First-principles data

With RPBE on rescaled PBEsol geometries, we obtain for a free-standing [2-1-10] NW (diameter 0.61 nm) of Co [P63/mmc, No. 194] (7 atoms/cell, 300 K, I ∥ wire axis) (remark: not checked against measurements) a ballistic conductance of 7.19 G₀, a ballistic conductance per cross-sectional area of 1.80 ×10¹⁵ S/m², a ratio to the bulk's ballistic conductance per area of 1.69, a ratio to the bulk's conductivity (at the same constant relaxation time) of 1.68 and a share of the ballistic conductance in the majority spin channel of 42 %.
With r2SCAN on HSE06 geometries, we obtain for an O-on-N substitution (O_{N}) in wurtzite AlN [P63mc, No. 186] (charge 0, spin 1/2, about Cs symmetry, nucleus: N with 4 Al at 1.87 to 1.89 Å, 1.89 Å from the atom with the most spin, mean of 4 alike) (remark: this charge is never the stable one) a quadrupole coupling eQVzz/h of ¹⁴N of -0.20 MHz and a net spin on the atom (in its Voronoi cell) of 0.053 electrons.
Calculations on N on Se's site at the intrinsic stacking fault on (111) in ZnSe [F-43m] (charge -1) with PBEsol on r2SCAN geometries (remark: not checked against measurements) yield a segregation energy (on the site nearest the fault plane, negative if bound, from the side of the polar fault on which the guest's energy is lower) of 0.040 eV and a segregation energy (on the lowest site near the fault, negative if bound, from the side of the polar fault on which the guest's energy is lower) of 0.014 eV.
With r2SCAN on r2SCAN+rVV10 geometries, we obtain for a C atom (in CH3S; bonded to 3 H and S) of reacted MeSH (split into CH3S (on Ru) and H (on Ru)) on clean Ru(0001) (areal coverage of 0.99 per square nanometer) (remark: other products may be lower) a Bader charge of C (ground state) of -0.12 e, a Bader charge of C (with the core hole, counting its charge) of -1.11 e and an adsorbate's gain of Bader electrons with the core hole (which overstates the charge transfer) of 0.70.
With r2SCAN+rVV10//rev-vdW-DF2, we obtain for the reaction iPr-dad* → CH3CH(CH3)NCHCHNC(CH3)CH3* + H* on Al/Co-terminated CoAl(110) (iPr-dad: 1,4-diisopropyl-1,4-diazabutadiene) (remark: not checked against measurements; the slab's lower magnetic state isn't used) a reaction energy (each species adsorbed separately) of -0.23 eV.
Calculations on the loss of one F atom from adsorbed BH2F to the Mo(110) surface, leaving BH2* and F* with harmonic transition-state theory on optB88-vdW//rev-vdW-DF2 (remark: the same calculation in rev-vdW-DF2 missed its lab check on barriers) yield a log10 of the forward rate constant in s⁻¹ (200 °C) of 6.8, a log10 of the forward rate constant in s⁻¹ (300 °C) of 7.9, a log10 of the forward rate constant in s⁻¹ (400 °C) of 8.6, a log10 of the backward rate constant in s⁻¹ (300 °C, per site at unit coverages) of 4.4 and a log10 of the reaction probability per collision from the gas (300 °C) of 0.0.
Calculations on a N-on-O substitution (N_{O}) in HfSiO4 [I41/amd, No. 141] (charge +3, spin 1, about C1 symmetry, nucleus: N with 1 O at 1.29 Å and 2 Hf at 2.52 to 2.89 Å, part of the defect and with the most spin) with DD-PBE0 on HSE06 geometries (remark: this charge is never the stable one; a lower, rearranged state exists) yield an isotropic ¹⁴N hyperfine coupling a of 31.0 MHz, an axial ¹⁴N hyperfine coupling b (A∥ = a + 2b) of -22.0 MHz, a quadrupole coupling eQVzz/h of ¹⁴N of 2.42 MHz and a net spin on the atom (in its Voronoi cell) of 1.510 electrons.
With r2SCAN-D4//ωB97X-D3(BJ), we obtain for the gas-phase reaction HfCl4 + CH3OH → Hf(CH3O)Cl3 + HCl (remark: the same calculation in ωB97M-V missed its lab check on transition metals' reaction enthalpies) a reaction enthalpy at 298 K of -4.4 kJ/mol.
With DD-PBE0 on HSE06 geometries, we obtain for interstitial Ta (Ta_{i}) in beta-Si3N4 (charge +2, spin 3/2, about S6 symmetry, nucleus: Si with 4 N at 1.73 to 1.74 Å, 5.76 Å from the atom with the most spin, mean of 6 alike) (remark: the isotropic part lacks core polarization) an isotropic ²⁹Si hyperfine coupling a of -0.32 MHz and an axial ²⁹Si hyperfine coupling b (A∥ = a + 2b) of -0.10 MHz.
Calculations on polar orthorhombic (Pca21) ZrO2 with Ti on 12.5% of the cation sites (stress-free, one quasi-random Zr28Ti4O64 cell, uniform polarization reversal with the polar and spacer layers swapping roles) with LDA (remark: not checked against measurements) yield an energy of the reversed state relative to the start, with the dopants left in place of 0.5 meV per formula unit and a spontaneous polarization (half the charge switched along c) of 57.2 μC/cm².
With rev-vdW-DF2, we obtain for Cl in place of one Si atom 1.4 Å below the Si-terminated MnP-type RhSi(011) surface (axes b < a < c) (remark: this method missed its lab check on pure metals; metastable, as the impurity lies over 1 eV lower away from the site) a substitution energy (Cl taken from gaseous HCl minus ½ H2, Si returned to solid Si) of 3.01 eV and a segregation energy (from the like site 4.2 Å deep, negative if this site is favored) of -0.33 eV.
Calculations on a single O_Si defect 0.5 Å beneath the Si-terminated t-MoSi2(112) surface (off-site relaxation of O) with RPBE on rescaled rev-vdW-DF2 geometries (remark: the same calculation in rev-vdW-DF2 missed its lab check on pure metals) yield a substitution energy (O taken from gaseous H2O minus H2, Si returned to solid Si) of 0.63 eV and a segregation energy (from the like site 4.4 Å deep, negative if this site is favored) of -3.24 eV.
Calculations on gaseous BF2Br (name: bromodifluoroborane) with r2SCAN-D4//ωB97X-D3(BJ) (remark: not checked against measurements; the ion is at best metastable) yield an adiabatic electron affinity of 0.22 eV and an anion vertical detachment energy of 1.89 eV.
With r²SCAN, we obtain for a freestanding 0.77 nm thick membrane with (100) surface orientation, made of Ir [Fm-3m, No. 225] (thickness of 4 atomic planes) a density of states at the Fermi level of 1.46 states/(eV atom).
Calculations on the gas-phase reaction SiH3N(CH3)2 + HCl → SiH2ClN(CH3)2 + H2 with PBE0-D3(BJ)//ωB97X-D3(BJ) (remark: the same calculation in ωB97M-V missed its lab check on activation energies) yield an activation enthalpy at 298 K (from separated reactants, singlet path) of 94.8 kJ/mol.
Calculations on a Sc-on-Ga substitution (Sc_{Ga}) in wurtzite GaN (with 1 × 10²⁰ cm⁻³ of charge-neutral defects) with HSE06 (partly with r2SCAN force constants) + T-matrix and Boltzmann transport (remark: the same calculation in r2SCAN missed its lab check; from a small supercell, whose images affect the defect strongly) yield a lattice thermal conductivity at 300 K (perpendicular to c) of 181 W/(m K) and a lattice thermal conductivity at 300 K (along c) of 169 W/(m K).
With B2GP-PLYP-D3(BJ)//ωB97X-D3(BJ), we obtain for the gas-phase EI fragmentation pathway ReO(OH) + e⁻ → Re(OH) + O⁺ + 2e⁻ (remark: not checked against measurements) a thermochemical threshold energy at 0 K of 20.52 eV.
With HSE06 on r2SCAN+rVV10 geometries, we obtain for a polar o-phase (Pca21) Hf0.5Zr0.5O2 (100) film with 2 layers of metal ions and vacuum on both sides (spontaneous polarization along c, Hf/Zr/Hf/Zr plane sequence, top and bottom surfaces each with 2 H2O added per 26 Å²) (remark: the same calculation in r2SCAN+rVV10 missed its lab check) a surface energy (mean of both faces, relative to the crystal and free H2O at 0 K) of 0.0 J/m².
With rev-vdW-DF2, we obtain for adsorbed CH3CCH on Co/Si-terminated CoSi2(110) a shortest bond from adsorbate C to surface Si of 1.88 Å, a shortest bond from adsorbate C to surface Co of 2.07 Å, a C-H bond length within the adsorbate of 1.10 Å and a longest C-C bond length within the adsorbate of 1.52 Å.
Calculations on an O atom (bonded to 1 In and 3 Zn; 2.96 Å from the defect) at an O vacancy holding one H (charge -1; as H on metal; the missing O was bonded to 1 In and 3 Zn; nearest metals Zn at 1.5 Å, Zn at 1.7 Å, Zn at 1.8 Å, Zn at 2.6 Å and Zn at 2.9 Å) in amorphous indium zinc oxide with an atomic In:Zn ratio of 1:3 with r²SCAN (remark: such values missed their lab check; a learned potential made the glass; metals trap two of the electrons, and in HSE06 such forms are almost never as stable as charge +1; the sign means little, as η is near 1) yield a quadrupole coupling C_Q of ¹⁷O of -1.50 MHz and a field-gradient asymmetry η of 0.99.
Calculations on an O vacancy in amorphous In-Ga-Zn oxide (In:Ga:Zn = 1:1:2) (162-atom sample no. 7) with HISS + transition-state theory with r2SCAN prefactors (remark: a learned potential made the glass; not checked against measurements; corrected for the glass's own relaxation) yield a log10 of the defect's diffusivity in cm²/s (charge +2, at 100 °C) of -20.4, a log10 of the defect's diffusivity in cm²/s (charge +2, at 200 °C) of -16.2, a log10 of the defect's diffusivity in cm²/s (charge +2, at 300 °C) of -13.6 and a log10 of the defect's diffusivity in cm²/s (charge +2, at 400 °C) of -11.7.
Calculations on the reaction SiH2I* → SiH2* + I* on Si-terminated NbSi2(10-12) with RPBE//rev-vdW-DF2 (remark: a bond is so stretched that an adsorbate may be little more than its pieces; the saddle has no imaginary mode on a rigid slab) yield an activation barrier from the adsorbed reactant of 0.00 eV.
With GGA-PBEsol, we obtain for a native Al interstitial (Al_{i}) in Al2Au [Fm-3m, No. 225] (remark: not checked against measurements) an effective formation energy (stoichiometric crystal at 300 °C) of 1.31 eV.
Calculations on the Se-vacancy pair (Se_{Si}–V_{Si}) in diamond cubic Si (charge 0, spin 1, about C3v symmetry, nucleus: Se with 3 Si at 2.43 Å, part of the defect, 3.71 Å from the atom with the most spin) with PBEsol on HSE06 geometries (remark: the ground state is unsure) yield a net spin on the atom (in its Voronoi cell) of 0.018 electrons.
Calculations on polar orthorhombic (Pca21) HfO2 with Al on 3.12% of the cation sites and V on 3.12% of the cation sites (stress-free, one quasi-random Hf30AlVO64 cell) with GGA-PBEsol (remark: not checked against measurements) yield a Hill bulk modulus of 195 GPa and a Hill shear modulus of 100 GPa.
With HSE, we obtain for polar orthorhombic (Pca21) ZrO2 with Gd on 6.25% of the cation sites, Ce on 3.12% of the cation sites and compensating vacancies on 1.56% of the O sites (stress-free, one quasi-random Zr29Gd2CeO63 cell, single domain, axis 1 the long one and 3 along the polarization as counted from fluorite) (remark: not checked against measurements) an elastic constant C11 of 324 GPa, an elastic constant C22 of 384 GPa, an elastic constant C33 of 383 GPa, an elastic constant C23 of 128 GPa, an elastic constant C13 of 102 GPa and an elastic constant C12 of 129 GPa.
With r2SCAN + SOC + Boltzmann transport with a constant mean free path, we obtain for TaInS2 [P63/mmc, No. 194] (r2SCAN-optimized geometry) (remark: not checked against measurements; without dispersion, so weakly bound layers or chains may lie too far apart) a transverse orbital magnetoresistance Δρ/ρ (averaged over three axes, with field times mean free path at 100 T nm) of 1.4 %, a transverse orbital magnetoresistance Δρ/ρ (averaged over three axes, with field times mean free path at 1000 T nm) of 37 %, a longitudinal orbital magnetoresistance Δρ/ρ (averaged over three axes, with field times mean free path at 100 T nm) of 0.28 % and a longitudinal orbital magnetoresistance Δρ/ρ (averaged over three axes, with field times mean free path at 1000 T nm) of 3.7 %.
With r2SCAN-D4/SMD//B3LYP-D4, we obtain for the aqueous cleavage of the Si-O bond of Si(OH)F2-OSi(OH)3 (a cluster model of SiO2) by HF2⁻ (3 further explicit waters, etchant at 1 mol/L, associative path) (remark: this method missed its lab check; in ωB97M-V/SMD it lies below a neighboring minimum, so is no barrier from that side) a Gibbs energy of the third transition state relative to the separated reactants (H transfer, 25 °C) of -16.7 kJ/mol and a Gibbs energy of the fourth transition state relative to the separated reactants (Si-O breaks, 25 °C) of -13.5 kJ/mol.
Calculations on an O atom (neighbours Ga at 1.82 Å (which has 4 O), Ga at 1.84 Å (4 O), Zn at 2.05 Å (6 O); 2.88 Å from the defect) at an O vacancy (charge 0; the missing O was bonded to 2 Ga and 1 Zn; nearest metals Ga at 1.1 Å, Zn at 2.1 Å, Ga at 2.8 Å, Ga at 3.0 Å and Ga at 3.2 Å) in a-InGaZnO4 (broadened by 1 eV, energy scale aligned to the experimental peak of ZnO) with r2SCAN with a full core hole (remark: not checked against measurements; a learned potential made the glass) yield a peak cross-section of the O K-edge absorption (1st of 4 peaks) of 0.79 Mb, a peak cross-section of the O K-edge absorption (2nd of 4 peaks) of 0.91 Mb, a peak cross-section of the O K-edge absorption (3rd of 4 peaks) of 0.91 Mb and a peak cross-section of the O K-edge absorption (4th of 4 peaks) of 0.78 Mb.
Calculations on the O-O pair (O_{i}–O_{i}) in beta-Ga2O3 [C2/m, No. 12] (charge -2, atom: O with 4 Ga at 1.92 to 2.19 Å and 1 O at 2.25 Å, 2.3 Å from the defect) with PBEsol ΔSCF on r2SCAN geometries (remark: such values missed their lab check) yield a core-level O 1s binding-energy shift (relative to the same site in the perfect crystal) of -1.20 eV and a core-level O 1s binding-energy shift (relative to the mean over O's sites in the perfect crystal) of -1.09 eV.
With r2SCAN+rVV10//rev-vdW-DF2, we obtain for the elementary step CH3NH* → CH2NH* + H* on the Si-terminated (011) surface of IrSi (axes b < a < c) (remark: not checked against measurements) a reaction energy (each species adsorbed separately) of 0.29 eV.
With r2SCAN+rVV10, we obtain for the reaction HfCl4 → HfCl3* + Cl* at a full inhibitor layer of 2,2,6,6-tetramethyl-3,5-heptanedione (enol) (bound by Hthd + OH* → C11H19O2* + H2O; 1.7 per nm²), less one molecule per cell, on a-HfO2 slab with 6.7 surface OH per nm² (lateral cell area: 1.19 nm²) (remark: one patch of a glass that a learned potential made) a reacting Hf-O distance at the transition state of 3.06 Å, a reacting Cl-Hf distance at the transition state (shorter of two) of 2.49 Å and a reacting Cl-Hf distance at the transition state (longer of two) of 4.54 Å.